crystal; space group; method; remark; energy of mixing from Ti3Co3GeSi2 and Ti3Ni3GeSi2 in the P-6 structure [meV/atom]
Ti3Co2NiGeSi2; Pm; r2SCAN; doubtful: it includes the strain energy of another functional's geometry; 4.226